Simulation summary

Formula & Symmetry & Functional & Energy above the ground-state hull [meV atom⁻¹] & Cohesive energy Ec [eV atom⁻¹] & Theoretical density [g/cm^3] & Energy of formation including the spin-orbit interaction [eV atom⁻¹] \\
\hline
KGdPo2 & R-3m & r2SCAN+rVV10 & 0.0 & 3.89 & 6.73 & -1.263 \\